Calculations on ZnSn₂CdO₄ (Pm) with LDA yield a hole mass (harmonic mean over directions) of 0.609 m_e, a shear modulus (Hill average) of 32.45 GPa, a Young's modulus (Hill average) of 84.21 GPa, a Poisson's ratio (Hill average) of 0.297, a longitudinal speed of sound in a polycrystal of 4.095 km/s and a transverse speed of sound in a polycrystal of 2.199 km/s.